Calculated properties

Q: What does ωB97M-V//ωB97X-D3(BJ) give for the gas-phase dissociative electron attachment e⁻ + SiF(NHMe) → Si(NHMe)⁻ + F (remark: not checked against measurements; a ground state's spin is unsure)?
A: The thermodynamic energy threshold E<sub>thr</sub> at 0 K is 6.42 eV.

Task: estimate the r²SCAN on r²SCAN+rVV10 geometries result for an I atom (bonded to Hf) of intact adsorbed HfI4 on bare α-Al2O3(0001) (coverage 0.73 per nm²) (remark: at best metastable, as a reacted form is lower).
Answer: ground-state QTAIM charge of I -0.56 e, Q<sub>Bader</sub> of I (final state, incl. core-hole charge) 0.07 e and number of electrons gained by the adsorbate on core-hole formation from Bader analysis, which overestimates the charge transfer 0.18

Q: What does ωB97M-V//ωB97X-D3(BJ) give for the gas-phase dissociation Ni(CO)2(PMe3)⁺ → Ni(CO)2 + PMe3⁺ (remark: not checked against measurements; the double hybrid and the other functionals disagree)?
A: The energy change on dissociation at 0 K is 2.85 eV.

Q: What does DFT-r2SCAN give for O_i in a-Ga<sub>2</sub>O<sub>3</sub> (site where the 0 charge state forms a peroxide anion, each O coordinated to two Ga, at 1.93 and 2.05 Å for one O and 1.85 and 2.02 Å for the other) (remark: a learned potential made the glass; not checked against measurements, and a related check on crystals missed; a single hole may be bound too weakly; one site in one model)?
A: The transition level ε(0/-) measured down from the CBM is 1.34 eV, the transition level ε(-/2-) measured down from the CBM is 1.81 eV, the transition level ε(0/-) measured from the VBM is 1.16 eV and the transition level ε(-/2-) measured from the VBM is 0.70 eV.

Q: What does DFT (LDA) give for a perovskite SrTiO<sub>3</sub> supercell of 4 formula units with 1 Ti replaced by Zn and another 2 by Ta (most stable configuration found, fully relaxed, P-1 symmetry, pseudocubic a ≤ b ≤ c) (remark: the same calculation in r2SCAN+rVV10 missed its lab check; functionals disagree on whether it's polar; omits the quantum motion that keeps real SrTiO3 non-polar)?
A: The soft-mode frequency along the a axis is 72 cm^-1, the b-axis soft-mode frequency is 59 cm^-1, the wavenumber of the soft transverse optical phonon polarised along c is 59 cm^-1, the Δε<sub>soft</sub>/ε<sub>ion</sub> along a is 0.69, the soft-mode fraction of the ionic dielectric constant along b is 0.70 and the ratio of the soft-mode dielectric strength to the ionic permittivity along c is 0.18.

Q: What does r²SCAN+rVV10 give for perovskite CaTiO3 with 2 Y for Ti and 1 O vacancy in 8 formula units (lowest arrangement found, stress-free, space group P1) (remark: not checked against measurements)?
A: The effective number of nearest neighbors around Y is 5.8, the maximum Y displacement from the ideal position is 0.25 Å, the average Ti bond length is 1.910 Å, the shortest Ti–X bond (X = any bonded atom) is 1.823 Å, the effective number of nearest neighbors around Ti is 4.9 and the maximum Ti displacement from the ideal position is 0.31 Å.

Task: estimate the CCSD(T)//ωB97X-D3(BJ) result for gaseous SiHF2Cl (name: chlorodifluorosilane).
Answer: IP_vert 12.88 eV and adiabatic ionisation energy 12.21 eV

Q: What does r²SCAN-D4//ωB97X-D3(BJ) give for the gas-phase dissociative electron attachment e⁻ + Rh(EtCp)(cod) → Rh(cod) + EtCp⁻ (cod: 1,5-cyclooctadiene) (remark: not checked against measurements)?
A: The thermodynamic energy threshold E<sub>thr</sub> at 0 K is 2.30 eV.